With r²SCAN+D3(BJ), we obtain for tetragonal silica (#92) (P = 6 GPa) (remark: doubtful: it includes the strain energy of another functional's geometry) an enthalpy relative to the I4/mmm phase of -201.9 meV per atom.